{"compound": "Mn₃ZnN antiperovskite", "method": "DFT (r2SCAN)", "formation energy from the elements [eV/atom]": -0.38}
{"compound": "gold(I) fluoride", "space_group": "Cmcm", "method": "DFT (r2SCAN)", "formation energy from the elements [eV/atom]": -0.68}
{"compound": "Rb₂PdO₂", "space_group": "Immm", "method": "DFT (r2SCAN)", "formation energy from the elements [eV/atom]": -1.12}
{"compound": "KInGeTe4", "space_group": "I222", "method": "r²SCAN+rVV10", "formation energy from the elements [eV/atom]": -0.51}
{"compound": "Cu2PSe4", "space_group": "I-42m", "method": "DFT (r2SCAN)", "formation energy from the elements [eV/atom]": -0.18}
{"compound": "Eu₂SnCl₆", "space_group": "P3̄m1", "method": "r²SCAN+rVV10", "formation energy from the elements [eV/atom]": -2.26}
{"compound": "NaLiAu", "space_group": "Imma", "method": "DFT (r2SCAN)", "formation energy from the elements [eV/atom]": -0.36}
{"compound": "WOSCl", "space_group": "C2", "method": "DFT (r2SCAN)", "formation energy from the elements [eV/atom]": -1.43}